First-principles data

monoclinic ordered ZrSnS<sub>2.5</sub>Se<sub>1.5</sub> [Cm], neutral Se-on-Sn antisite (next to 5 S and 1 Se), 24-atom supercell, elemental reference states by SCAN (remark: doubtful: it includes the strain energy of another functional's geometry) -> energy of formation 1.96 eV
rhombohedral AuCd [R-3m], neutral vacant Au site, 32-atom host supercell, Au-rich regime by WC (remark: doubtful: it includes the strain energy of another functional's geometry) -> energy of formation 1.01 eV
monoclinic Sc<sub>4</sub>Y<sub>3</sub>N<sub>7</sub> [C2/m], neutral interstitial F, 42-atom supercell, elemental reference states by SevenNet-0+D3(BJ) (machine-learned potential) -> energy of formation -1.28 eV
rhombohedral BeZnSe<sub>2</sub> [R3m], neutral interstitial H, 28-atom supercell, elemental reference states by PET-OMat-S (machine-learned potential) -> energy of formation 1.69 eV